Computed values

At the DFT (PBEsol) level, a perovskite (SrTiO3)_4 cell with 1 H inserted interstitially and Sc occupying 1 of the Ti positions (lowest-energy configuration found, zero stress, space group P1, pseudocubic axes with a ≤ b ≤ c) (remark: not checked against measurements; omits the quantum motion that keeps real SrTiO3 non-polar; includes local shifts around the defects) shows an average Ti polar off-centering along a of 0.003 Å, a mean Ti polar displacement along the b axis of 0.046 Å and an average Ti polar off-centering along c of 0.103 Å.
At the DFT (PBEsol) level, Zn-substituted anatase TiO2 with 1 Zn on the Ti sublattice and 1 vacancy on the O sublattice per 16 f.u. (lowest-energy config. found, stress = 0, SG Pm, ideal anatase axes a ≤ b) (remark: not checked against measurements; includes local shifts around the defects) shows an average Ti polar off-centering along a of 0.000 Å, a mean Ti polar displacement along the b axis of 0.005 Å and an average Ti polar off-centering along c of 0.007 Å.
At the r2SCAN+rVV10 level, perovskite SrTiO3:Ba (6 Ba_Sr per 8 f.u.) (a single stress-free quasirandom cell with Cm symmetry, pseudocubic lattice constants a ≤ b ≤ c) (remark: not checked against measurements; omits the quantum motion that keeps real SrTiO3 non-polar; includes local shifts around the defects) shows an average Ti polar off-centering along a of 0.086 Å, a mean Ti polar displacement along the b axis of 0.095 Å and an average Ti polar off-centering along c of 0.095 Å.
According to r2SCAN+rVV10, rutile-structured TiO2 with 2 gallium substituted for titanium and 2 interstitially incorporated lithium per 8 formula units (most stable ordering identified (C2), optimized at zero stress, undistorted rutile axes labeled so that a ≤ b) (remark: not checked against measurements; functionals give different forms of the rutile cell; undoped rutile TiO2 comes out much too soft; includes local shifts around the defects) has an average Ti polar off-centering along a of 0.000 Å, a mean Ti polar displacement along the b axis of 0.000 Å, an average Ti polar off-centering along c of 0.001 Å and a P_ionic from formal oxidation states of 3.7 μC/cm².